First-principles data

BeMg3SeTe2S (Cm) was studied in PBEsol, where its hole effective mass (harmonic mean over directions) equals 0.568 m_e and its highest zone-center phonon frequency of the computed cell equals 447.5 1/cm.
Within Stillinger-Weber (force field), ordered ZnSe0.625Te0.375 (P3m1) is found to have a mean atomic volume of 25 Å^3/atom.